{"formula": "HfO2 (polar orthorhombic Pca2₁) doped with Er on 6.25% of the cation sublattice and charge-balanced by vacancies on 1.56% of O sites", "case": "(111)-oriented film at 0% biaxial strain, single Hf30Er2O63 special quasirandom structure", "xc": "r2SCAN+rVV10", "mean BEC of Er [e]": 3.91, "mean BEC of Hf [e]": 5.17, "mean BEC of O [e]": -2.59}
{"formula": "Hf0.5Zr0.5O2 (polar orthorhombic Pca2₁) doped with Er on 12.5% of the cation sublattice and charge-balanced by vacancies on 3.12% of O sites", "case": "relaxed lattice parameters and positions (zero stress), one Hf14Zr14Er4O62 SQS, no configurational averaging", "xc": "r2SCAN+rVV10", "mean BEC of Er [e]": 3.91, "mean BEC of Hf [e]": 5.16, "mean BEC of Zr [e]": 5.28, "mean BEC of O [e]": -2.61}
{"formula": "ZrO2 in the tetragonal P42/nmc structure with Er replacing 18.8% of the cations, charge-balanced by vacancies on 4.69% of the O sites", "case": "relaxed lattice parameters and positions (zero stress), one Zr26Er6O61 SQS, no configurational averaging", "xc": "r2SCAN+rVV10", "remark": "nearer to cubic than to tetragonal", "mean BEC of Er [e]": 3.96, "mean BEC of Zr [e]": 5.36, "mean BEC of O [e]": -2.67}